PdAl (space group R-3m) | LDA (VWN) | density of states within about 0.4 eV of the Fermi energy: 0.325 states/eV per atom
Ta2V4N3 (space group C2/m, No. 12) | r2SCAN | density of states within about 0.4 eV of the Fermi energy: 0.563 states/eV per atom | frequency of the highest optical mode at Γ in the computed cell: 711.8 1/cm | Ta2N–V2N mixing energy (P-31m endmembers as reference): 44.55 meV atom⁻¹
Gd2Ir3Ga (space group R-3m, No. 166) | HSE06 | density of states within about 0.4 eV of the Fermi energy: 0.411 states/eV per atom | spin polarization ratio near the Fermi energy: 7.57 % | highest spin moment of any atom: 7.118 μ_B
V3Mo (space group Fm-3m, No. 225) | MS-PBEl | density of states within about 0.4 eV of the Fermi energy: 1.411 states/eV per atom | ΔH_mix from the Im-3m end members Mo and V: -72.92 meV atom⁻¹
In4Al3N6As (space group R3m, No. 160) | PBEsol+D3(BJ) | density of states within about 0.4 eV of the Fermi energy: 0.056 states/eV per atom
Ta3W2Rh (space group P4/mmm) | HISS | density of states within about 0.4 eV of the Fermi energy: 0.457 states/eV per atom
Al3GaN2As2 (space group Amm2, No. 38) | SCAN | density of states within about 0.4 eV of the Fermi energy: 0.147 states/eV per atom
MnCoNi4 (space group Pmm2, No. 25) | BEEF-vdW | density of states within about 0.4 eV of the Fermi energy: 1.260 states/eV per atom | spin polarization ratio near the Fermi energy: -46.10 % | highest spin moment of any atom: 3.299 μ_B
YMgB4 (space group P6/mmm, No. 191), 2 + 2 superlattice | PBEsol | density of states within about 0.4 eV of the Fermi energy: 0.309 states/eV per atom
CoFe2Cu2 (space group P2/m, No. 10) | r2SCAN | density of states within about 0.4 eV of the Fermi energy: 0.607 states/eV per atom | spin polarization ratio near the Fermi energy: -58.23 % | frequency of the highest optical mode at Γ in the computed cell: 286.4 1/cm | highest spin moment of any atom: 2.975 μ_B
Mn4Pt4BiSb3 (space group P-43m, No. 215) | HSE06 | density of states within about 0.4 eV of the Fermi energy: 0.297 states/eV per atom | spin polarization ratio near the Fermi energy: 25.85 % | highest spin moment of any atom: 4.435 μ_B
Nb3V2Fe (space group P2/m) | PBEsol | density of states within about 0.4 eV of the Fermi energy: 1.092 states/eV per atom | frequency of the highest optical mode at Γ in the computed cell: 274.1 1/cm
Ba2Ag8ZnHg (space group P-6m2) | LDA | density of states within about 0.4 eV of the Fermi energy: 0.417 states/eV per atom
LuWO4 (space group P2/c, No. 13), at 5 GPa | HSEsol (remark: doubtful: the run may have ended in a false, metastable or unconverged electronic or spin state) | density of states within about 0.4 eV of the Fermi energy: 0.216 states/eV per atom
Ga5AlPN5 (space group P3m1) | LDA | density of states within about 0.4 eV of the Fermi energy: 0.057 states/eV per atom
YAl (space group Pm-3m) | r2SCAN | density of states within about 0.4 eV of the Fermi energy: 0.390 states/eV per atom | Voigt–Reuss–Hill shear modulus: 39.29 GPa | VRH Young's modulus: 98.43 GPa | elastic modulus C11: 87.22 GPa | elastic modulus C12: 55.86 GPa | elastic modulus C44: 71.37 GPa